amorphous gallium-zinc oxide (1:2 Ga:Zn), O atom (neighbours Ga at 1.84 Å (which has 4 O), Ga at 1.92 Å (4 O), Zn at 1.97 Å (4 O), Zn at 2.42 Å (5 O)), no defects, quench #1, broadening = 1 eV, energy calibrated to expt. ZnO peak; r²SCAN with a full core hole (remark: such values missed their lab check; a learned potential made the glass); photon energy at which the O K-edge absorption cross section first reaches 0.25 Mb 532.77 eV; intensity-weighted mean energy of the O K-edge absorption (528–548 eV) 538.76 eV; position of the 1st of 3 absorption peaks at the O K edge 535.0 eV; energy of the 2nd of 3 maxima in the oxygen K-edge X-ray absorption spectrum 541.7 eV; hν at O K-edge XAS peak 3 of 3 544.5 eV
(Y, H) co-doped anatase TiO2 (2 Y_Ti + 2 H_i in 8 f.u.), most stable arrangement identified, P1 cell fully relaxed at 0 GPa, ideal anatase axis convention with a ≤ b; r²SCAN+rVV10 (remark: this method missed its lab check; the anatase cell is partly reconstructed); proportion of the ionic dielectric response along c arising from the soft phonon 0.18
4H-SiC (P63mc), interstitial Au, 4H polytype, charge 0, spin 1/2, about C1 symmetry, nucleus: Si with 4 C at 1.85 to 1.91 Å and 1 Si at 2.45 Å, 2.45 Å from the atom with the most spin; DFT-HSE06 (remark: this charge is never the stable one; the isotropic part lacks core polarization); Si-29 contact hyperfine constant -23.3 MHz; ²⁹Si anisotropic HFCC A_aniso (A∥ = A_iso + 2A_aniso) -0.24 MHz
RuCl4 adsorbed on Ru/Si-terminated CsCl-type RuSi(110) precovered with 16.5 Ru per nm², 0.97 nm² cell; rev-vdW-DF2 (remark: the program warned about an electronic state; an adsorbed state may be short-lived; it may split as it lands); Bader net charge Q_ads -1.20 e; change in work function due to adsorption -0.30 eV; maximum harmonic vibrational wavenumber of the adsorbate 247 cm⁻¹
reaction TiCpCl3* → Ti(cyclo[CCHCHCHCH])Cl3* + H* on Al-terminated Al3Ti(110) precovered with 17.1 H per nm², surface cell area 1.4 nm²; harmonic transition-state theory on optB88-vdW//rev-vdW-DF2 (remark: the same calculation in rev-vdW-DF2 missed its lab check on clean surfaces' barriers; the surface itself rearranges; the layer rearranges into a higher form than its reference, and a lower one may exist; the search may have missed a lower arrangement of the layer; any barrier to entering the layer is left out; may be too fast, as any rise to the separated fragments isn't counted); log10(reaction probability per collision from the gas) at 300 °C, site blocking by the layer ignored -3.8
amorphous gallium-zinc oxide (2:1 Ga:Zn), Ga atom (bonded to 5 O; 3.90 Å from the defect) at an O vacancy holding two H (charge 0; as two H on metals; the missing O was bonded to 2 Ga and 1 Zn; nearest metals Ga at 1.7 Å, Ga at 1.9 Å, Zn at 2.0 Å, Zn at 3.0 Å and Ga at 3.1 Å); HSE06 on r²SCAN geometries (remark: such values missed their lab check; a learned potential made the glass); C_Q(⁷¹Ga) -14.3 MHz
dissociation of adsorbed HCOOH into adsorbed HCOO and H on Rh(111) at an EtCp precoverage of 1.9 nm⁻², surface cell area 1.57 nm²; RPBE//rev-vdW-DF2 (remark: not checked against measurements); ΔE of reaction with adsorbates at infinite separation -0.75 eV
SrTiO3 perovskite, (001)-oriented thin film at 0% epitaxial biaxial strain, Cc phase, a ≤ b in pseudocubic setting; r²SCAN+rVV10 (remark: this method missed its lab check; functionals disagree on how polar it is; the cell is polar, so this may be a frozen ferroelectric's response; its symmetry isn't settled; r2SCAN+rVV10 missed a lab check of how strain shifts anatase's soft mode; omits the quantum motion that keeps real SrTiO3 non-polar); fractional soft-mode contribution to ε_ion along a 0.19; Δε_soft/ε_ion along b 0.19